crystal; space group; system; theory; remark; result
orthorhombic PdSi; Pnma; structure type MnP, lattice parameters b < a < c, [010] tensile test under uniaxial stress conditions; DFT (r2SCAN); -; "minimum eigenvalue of the acoustic tensor at 10% tensile strain 34.9 GPa; minimum eigenvalue of the acoustic tensor at 12.5% tensile strain 2.9 GPa"
α-cristobalite SiO2(101) slab bearing 4.9 single silanols (≡Si-OH) per square nanometer of surface; -; "band of the rock of CH3 bonded to C (mixed with the rock of CH2 bonded to C and O; the highest in wavenumber of 3 such; one mode per cell) at the reacting site after the step O-H* + SiMe3(OEt) → O-SiMe2(OEt)* + CH4, 1.6 nm² surface cell"; rev-vdW-DF2; "such values missed their lab check in r2SCAN+rVV10; the product may have lower forms"; harmonic vibrational wavenumber ν̃ 1136 cm-1
CoSi2; Fm-3m; randomly placed Ag atoms on Co sites, 2.9 per 100 lattice sites, or 9% of the Co sites; DFT (PBEsol); -; "ρ_calc 5.15 g/cm3; volumetric strain with respect to the ideal crystal with an equal number of sites (error bar of at least 0.5 percentage points) 2.6 %"
the reaction W(CH3)Br4* → WBr4* + CH3* on W(110); -; -; harmonic transition-state theory on optB88-vdW//rev-vdW-DF2; "the same calculation in rev-vdW-DF2 missed its lab check on barriers; the saddle has no imaginary mode on a rigid slab; further bonds break past the saddle"; "log10(kf/s⁻¹) at 200 °C 12.1; log10(kf/s⁻¹) at 300 °C 12.1; log10(kf/s⁻¹) at 400 °C 12.2"
gas-phase oxidative addition TaHCp2 + CH4 → TaH2(CH3)Cp2; -; -; PBE0-D3(BJ)//ωB97X-D3(BJ); "the same calculation in ωB97M-V missed its lab check on activation energies; strong spin-orbit coupling is left out"; activation enthalpy at 298 K relative to the separated reactants on the singlet surface 24.2 kJ/mol
amorphous phase of In-Ga-Zn-O with 1:2:1 cation stoichiometry; -; "Zn atom (bonded to 4 O; 2.21 Å from the defect) at interstitial H (charge -1; as a hydroxyl; nearest metals Zn at 2.2 Å, Ga at 2.2 Å, In at 2.7 Å, Zn at 2.8 Å and Ga at 3.1 Å)"; DFT (r2SCAN); "not checked against measurements; a learned potential made the glass; metals trap two of the electrons, and in HSE06 such forms are almost never as stable as charge +1; without the cell's charged background, about 0.2 eV higher per unit of positive charge; with the core hole its sign may differ"; "initial-state Zn 1s core-level shift (CLS) from the mean Zn binding energy in the defect-free film -0.07 eV; initial-state Zn 1s core-level binding energy shift relative to the same atom in the defect-free structure 0.39 eV"
clean GaAs(110); -; "surface As atom (bonded to 3 Ga, and to Mo of the adsorbate; 0.2 Å below the adsorbate-free surface's top heavy atom) beside intact adsorbed MoF6, adsorbate coverage of 0.74 per nm²"; PBEsol ΔSCF on r2SCAN+rVV10 geometries; "its lab check passed, but had no case like this; its calibration, in a metal, may not carry over"; As 3d5/2 binding energy (referenced to the vacuum level of the adsorbate-free surface, calibrated to one measured line) 45.96 eV
Mo((CH3)3CN)2Cl2 adsorbed on Mo(110) precovered with 6.8 Cl per nm²; -; supercell area of 1.75 nm²; r2SCAN+rVV10//rev-vdW-DF2; "the same calculation in rev-vdW-DF2 missed its lab check on clean surfaces; a ligand has nearly left the adsorbed molecule; an adsorbed state may be short-lived; it may split as it lands"; ΔE_ads relative to the clean surface (positive = weaker adsorption) 3.75 eV
amorphous phase of In-Ga-Zn-O with 5:1:6 cation stoichiometry; -; "O atom (bonded to 1 In, 1 Ga and 2 Zn; 2.13 Å from the defect) at an O vacancy holding two H (charge +2; as one H on metal and a hydroxyl; the missing O was bonded to 4 Zn; nearest metals Zn at 1.9 Å, Zn at 1.9 Å, Zn at 2.0 Å, Zn at 2.0 Å and Ga at 3.6 Å)"; LAK on r2SCAN geometries; "such values missed their lab check; a learned potential made the glass"; nuclear quadrupole coupling constant C_Q of ¹⁷O -2.62 MHz
amorphous InGaO_x (In/Ga = 2/1); -; "In atom (bonded to 5 O; to 6 O without the defect; 2.57 Å from the defect) at an O vacancy (charge +2; the missing O was bonded to 3 In and 1 Ga; nearest metals In at 2.4 Å, Ga at 2.5 Å, In at 2.5 Å, In at 2.6 Å and Ga at 3.3 Å)"; DFT (r2SCAN); "such values missed their lab check, which had only other elements; a learned potential made the glass; includes a lasting rearrangement of the glass; the sign means little, as η is near 1"; "¹¹⁵In quadrupolar coupling constant C_Q 172 MHz; electric-field-gradient (EFG) asymmetry η 0.91"
SiC; F-43m; under a constant hydrostatic pressure of 4 GPa, in tension along [100], other stresses relaxed, stress and strain counted from the hydrostatic state; RPBE; -; "tensile stress (true) at 30% extension 90.8 GPa; tensile stress (true) at 32.5% extension 92.5 GPa; tensile stress (true) at 35% extension 92.1 GPa; tensile stress (true) at 37.5% extension 90.2 GPa"
initially bare Ta(110), after adsorbing 13.0 O per nm²; -; 0.92 nm² cell; rev-vdW-DF2//r2SCAN+rVV10; r2SCAN+rVV10 missed its lab check on level shifts; "electron work function 5.09 eV; modification-induced work function change, ΔΦ 0.16 eV"
TaN; P-62m; ε-phase structure, in tension along [10-10], other stresses relaxed; DFT (r2SCAN); -; minimum phonon frequency over q-points commensurate with a small supercell at a tensile strain of 17.5% (excluding acoustic modes at Γ, imaginary given as negative) 2.49 THz
HfZrO4; Pc; C substituting for O complexed with Ga substituting for Hf, ordered phase of the alloy, minimum-energy defect configuration at each q; DD-r2SCAN; not checked against measurements; "defect relaxation volume in charge state +1 at EF = E_VBM 3.1 Å3; relaxation volume of the defect with charge +1, electron chemical potential at the CBM 5.3 Å3; dΔE_f/dε for (001) in-plane biaxial strain (positive in tension), q = +1, εF = 0 at the VBM 35 meV/%; formation energy change per unit tensile strain under [100] uniaxial stress, q = +1, EF at the valence band maximum -23 meV/%"
ZrC; Fm-3m; Fe migration by the interstitial mechanism; DFT (r2SCAN); not checked against measurements; "migration barrier in all three dimensions 1.16 eV; highest saddle-point energy along the Fe diffusion path relative to bulk Fe 6.61 eV"
cubic Sc2O3; -; S diffusing interstitially, path: the lowest for long-range travel, charge +2; DFT (r2SCAN); not checked against measurements; migration barrier 1.24 eV
addition of neutral C2H2O4 to [ReO3(OH)(H2O)] yielding [ReO3(C2HO4)(H2O)2] in aqueous medium; -; ligand, in any protonation state: oxalate; LC-ωPBE-D3(BJ)/SMD//B3LYP-D4 with no outer waters; not checked against measurements, and ωB97M-V/SMD's mean absolute error on binding constants is 9.3 log units; logarithm of the equilibrium constant (log_10 K) at 25 °C -3.6
cubic SrTiO3 (Pm-3m) with Ta on 3.7% of the Ti sites (6.2×10²⁰ cm⁻³); -; periodic array of neutral dopants, at the undoped r2SCAN lattice; DFT (r2SCAN); "the same calculation in HSE06 missed its lab check; forms that distort the whole host were lower"; spin–orbit coupling (SOC) correction to the optical mass for rigid-band filling of the pure host to the same electron density 2 %
Si52N56H16 supercell representing Si-rich amorphous SiN:H with 13 at% H; -; reaction Si-N + HBr → Si-Br + H-N of one molecule with one Si-N bond, in the product, for one typical 1.75 Å Si–N bond, with the attacked Si bonded to 1 H and 3 N and the leaving N to 3 Si at 108° and 133° to the bond; r2SCAN+rVV10; the glass is a bond-switching model; "Bader effective charge of the Si being attacked 2.90 e; net atomic charge of the leaving N from Bader analysis -1.97 e; net atomic charge of the molecule's Br from Bader analysis -0.70 e; net Bader charge on the transferring H 0.43 e"
OH-terminated m-ZrO2(-111) (4.5 bridging OH nm⁻²); -; "Cl atom (in Cl4Ta; bonded to Ta, and to Zr of the surface; accepting an H bond from O; Cl-Ta 2.47 Å, Cl-surface Zr 2.68 Å) of the adsorbed product of the step O-H* + TaCl5 → O-TaCl4* + HCl, adsorbate coverage of 0.75 per nm²"; PBEsol ΔSCF on r2SCAN+rVV10 geometries; "its lab check passed, but had no case like this; the product may have lower forms"; Cl 2p3/2 binding energy (referenced to the vacuum level of the adsorbate-free surface, calibrated to one measured line) 203.69 eV
β-Si3N4; -; interstitial Au atom, +1 charge state, 1 × 10²⁰ defects per cm³, excluding scattering by free carriers, isotropic average; PBEsol (partly with r2SCAN force constants) + T-matrix and Boltzmann transport; "the same calculation in r2SCAN missed its lab check on dopants that give free carriers; the defect's scattering is probably a little low; this method makes the pure crystal's conductivity far too high"; "kL (T = 200 K) 135 W m⁻¹ K⁻¹; kL (T = 400 K) 72.8 W m⁻¹ K⁻¹; kL (T = 600 K) 48.7 W m⁻¹ K⁻¹"
reaction Ru(CH2C(CH)CH2)(CO)3* → Ru(CO)3* + CH2C(CH)CH2* on Ru(0001) precovered with 12.6 O per nm²; -; supercell area of 1.59 nm²; harmonic transition-state theory on optB88-vdW//rev-vdW-DF2; "the same calculation in rev-vdW-DF2 missed its lab check on clean surfaces' barriers; the barrier may be too high, as the path starts above the reactants' lowest state"; "log10(kf/s⁻¹) at 200 °C 0.8; log10(kf/s⁻¹) at 300 °C 2.9; log10(kf/s⁻¹) at 400 °C 4.4; log10(k_rev/s⁻¹) at 300 °C, per site at unit coverages -3.9"
gaseous Co(vtms)(CO)2(NO); -; name: dicarbonyl(nitrosyl)(vinyltrimethylsilane)cobalt; binary-encounter-Bethe (BEB) theory on Hartree-Fock orbitals with an ωB97M-V threshold; "not checked against measurements; its ionization threshold is unsure; spin-contaminated"; "electron-impact TICS at 8 eV 0.0316 Å²; electron-impact TICS at 10 eV 0.188 Å²; electron-impact TICS at 12 eV 0.656 Å²; electron-impact TICS at 15 eV 2.29 Å²; electron-impact TICS at 20 eV 6.88 Å²; electron-impact TICS at 30 eV 15.0 Å²"
copper substituted for silicon at the (011) twin boundary in MnP-structured NiSi; -; areal solute density 1.51 atoms/nm²; DFT (r2SCAN); the solute's site lies off the boundary plane; "closest Cu-Ni approach 2.33 angstrom; closest Cu-Si approach 2.49 angstrom; Bader charge on the copper solute 0.04 e; solute-induced expansion normal to the boundary (relative to the clean boundary) -0.05 angstrom"
Sc-doped wurtzite Zn0.67Mg0.33O with Sc on 8.33% of cation sites and charge-compensating vacancies on 4.17% of cation sites; -; fully relaxed, single Zn26Mg16Sc4O48 SQS; DFT-LDA; not checked against measurements; "a-axis lattice constant 3.265 angstrom; cell length c 4.935 angstrom"
amorphous phase of In-Ga-Zn-O with 3:2:1 cation stoichiometry; -; "O atom (bonded to 1 Ga and 3 Zn; 2.70 Å from the defect) at interstitial H (charge -1; as a hydroxyl; nearest metals In at 2.4 Å, Zn at 2.4 Å, In at 2.5 Å, Ga at 2.6 Å and In at 3.1 Å)"; DFT (r2SCAN); "such values missed their lab check; a learned potential made the glass; metals trap two of the electrons, and in HSE06 such forms are almost never as stable as charge +1; the sign means little, as η is near 1"; "nuclear quadrupole coupling constant C_Q of ¹⁷O 3.87 MHz; electric-field-gradient (EFG) asymmetry η 0.90"
m-HfO2(-111) surface, modified from bare by replacing O with 2 Cl (3.1 nm⁻²); -; recoil ejection of Hf from the surface, Hf kicked along the outward surface normal with 22.56 eV, bonded by 5 Hf-O and 1 Hf-Cl bonds, 2.63 Å beneath the topmost atom, 1.31 nm² supercell, T = 0 K, single trajectory; r2SCAN molecular dynamics; may be off, as the trajectory didn't conserve energy well; "ejection angle from the surface normal as the HfO2 clears the surface 62 deg; lateral KE of the ejected HfO2 as it comes clear 1.52 eV; internal kinetic energy E_kin,int of HfO2 on clearing the surface 0.64 eV; slab kinetic energy at the moment of HfO2 escape 4.66 eV; max. displacement in the slab as the HfO2 group gets clear 3.53 angstrom"
beta-Ga2O3; C2/m; In on Ga's site next to Li on Ga's site, charge -1, spin 1/2, on the Ga site with 4 O at a mean 1.84 Å and the Ga site with 6 O at a mean 2.00 Å, about C1 symmetry, nucleus: Ga with 4 O at 1.78 to 1.88 Å, 3.23 Å from the atom with the most spin; hybrid DFT (HSE06); -; "N↑ − N↓ in the atom's Voronoi cell -0.001 electrons; p-orbital spin population in the atom's PAW sphere -0.001 electrons"
(111) surface of germanium with every outermost atom terminated by a single fluorine atom; -; "etch step (*Ge)GeF3 + H2O(g) → *GeH + GeF3(OH)(g) (H2O breaking the last Ge-Ge back bond; once the site has reacted with 2 F2), cell area 1.25 nm²"; r2SCAN+rVV10; "not checked against measurements; an adsorbed atom starts beneath the surface"; energy change on adsorption of the intact reactant (negative if bound) -0.86 eV
CH3NCH* → CH2NCH* + H* elementary reaction on Si-terminated IrSi ((011) facet, axes b < a < c) with an Si precoverage of 7.6 per nm²; -; supercell area of 1.57 nm²; harmonic transition-state theory on r2SCAN+rVV10//rev-vdW-DF2; "the same calculation in rev-vdW-DF2 missed its lab check on clean surfaces' barriers; the surface itself rearranges"; "log10(kf/s⁻¹) at 200 °C 1.1; log10(kf/s⁻¹) at 300 °C 3.0; log10(kf/s⁻¹) at 400 °C 4.4; log10(k_rev/s⁻¹) at 300 °C, per site at unit coverages 5.8"
Si(100)-(2×1) with Br-saturated dimers (1 Br on each dimer Si); -; one impact of a neutral 25 eV F atom, θi = 0°, b = 0.93 Å from Br at +2.1 Å and 0.70 Å from Si at 0 Å relative to the top, T_slab = 0 K, at max force on the projectile; RPBE on r2SCAN geometries; "not checked against measurements; one trajectory, not a mean"; E_pot relative to the resting slab plus the isolated projectile 13.89 eV
an O vacancy near the interface of Al2O3 on Ga-terminated GaAs(001); -; 1.3 Å into the amorphous Al2O3 from interface 2, the lower cation-terminated (001) face of GaAs against Al2O3, at a site bonded to 2 Al + 1 Ga; HISS; "one site in one model; not converged with the cell's size; a lower structure may be missing; the same calculation in HSE06 missed its lab check"; U_eff (q = +1) 0.19 eV